r2SCAN+rVV10 run on ArZrCl₃ (space group P6₃/mmc), no spin finished: density = 2.83 g/cm³, cohesive energy = 3.69 eV/atom, states at Fermi level = 0.023 per eV per atom